Simulation summary

formula & space group & method & n∞ & optical dielectric constant & refractive index at a wavelength of 589 nm & static electronic birefringence & birefringence Δn at 589 nm & direct-transition absorption onset at α = 1 × 10⁴ cm⁻¹ [eV] \\
\hline
Ca2RhSnO6 & P2_1/c, no. 14 & r2SCAN shifted to the HSE06 gap & 2.59 & 6.73 & 2.03 & 0.253 & 1.989 & 1.77 \\
YInSn2Br8 & P2/m, no. 10 & r2SCAN+rVV10 shifted to the HSE06 gap & 2.18 & 4.75 & 2.33 & 0.027 & 0.009 & 2.94 \\